First-principles data

| formula | space group | system | functional | result |
|---|---|---|---|---|
| Cs2SnI6 | Fm-3m | +2% uniaxial strain along [111], other dimensions held | PBE | calculated band gap 0.31 eV |
| LaLuAl2O6 | Pmma | Pmma order with 33% unlike pairs | SevenNet-0+D3(BJ) (machine-learned potential) | ΔE relative to the Imm2 configuration 6.676 meV atom⁻¹ |
| ordered Ge₂.₅Si₀.₅N₄ | I-4 | -1% biaxial strain in the (001) plane | PBEsol | calculated band gap 2.32 eV |
| cubic PbHfO3 | Pm-3m | - | PBE | electron effective mass 0.28 m₀ |